First-principles data

CaHPO3·H2O in P21/c / r2SCAN+rVV10 / mean phonon frequency (Ca) 217 cm-1 / mean phonon frequency (H) 1609 cm-1 / mean phonon frequency (P) 586 cm-1 / mean phonon frequency (O) 454 cm-1
scheelite calcium wolframate / r2SCAN meta-GGA / mean phonon frequency (Ca) 205 cm-1 / mean phonon frequency (W) 191 cm-1 / mean phonon frequency (O) 464 cm-1
trigonal ordered Cd0.2Zn0.8S in P3m1 / r2SCAN meta-GGA / mean phonon frequency (Cd) 106 cm-1 / mean phonon frequency (Zn) 147 cm-1 / mean phonon frequency (S) 266 cm-1
monoclinic C6H4CdN4S2 in P21/m / r2SCAN+rVV10 / mean phonon frequency (Cd) 103 cm-1 / mean phonon frequency (C) 819 cm-1 / mean phonon frequency (N) 627 cm-1 / mean phonon frequency (H) 1679 cm-1 / mean phonon frequency (S) 231 cm-1